Computed values

compound, system, method, VBM depth below vacuum [eV]
(001)-oriented rock-salt SnTe surface, slab thickness = 9.4 Å, GGA-PBEsol, 4.1